At the r²SCAN level, Hf9Ta7N24 (space group R-3) shows a bulk modulus of 257 GPa.